Simulation summary

## Ta2GaC MAX phase [P6_3/mmc], Zn-on-Ta substitution (Zn_Ta), 1 in 16
vdW-DF3-opt2 results
remark: doubtful: it includes the strain energy of another functional's geometry
ΔE_sub: 2.67 eV

## Na3GaF6 (sodium hexafluorogallate) [R-3], Ge-on-Ga substitution (Ge_Ga), 1 in 4
PET-OMat-S (machine-learned potential) results
ΔE_sub: 2.34 eV

## V2MoFe [P4/mmm], Co-on-Fe substitution (Co_Fe), 1 in 8
r2SCAN+rVV10 results
remark: doubtful: the cells may be in different spin or electronic states, so their differences needn't come from the stated change
ΔE_sub: -1.90 eV

## Ti6Ge2Si [P31m], Sb substituting for Si, 1 in 6
GGA-PBEsol results
ΔE_sub: 1.40 eV

## ordered HgSe0.5Te0.5 [P3m1], Br-on-Te substitution (Br_Te) (site 1 of 3), 1 in 9
N12 results
ΔE_sub: -0.21 eV

## Fe3Al2Si3 [P-1], Ga-on-Al substitution (Ga_Al) (15-fold site), 1 in 8
GAM results
ΔE_sub: 0.09 eV

## In4Al2N3P3 [Cm], Se substituting for P (next to 2 Al and 2 In), 1 in 9
r²SCAN results
ΔE_sub: -0.74 eV

## TiGe3O8 [Pmmm], Al-on-Ge substitution (Al_Ge) (site 2 of 3), 1 in 9
HSE results
ΔE_sub: -1.02 eV